AlC2Ta3 MAX phase, -1% biaxial strain in the (0001) plane | WC | computed bandgap: 0.00 eV
CuNiZn2 in Pmmm, no. 47 | AM05 | lowest Γ-point phonon frequency excluding acoustic modes (imaginary reported as negative): 142.4 cm⁻¹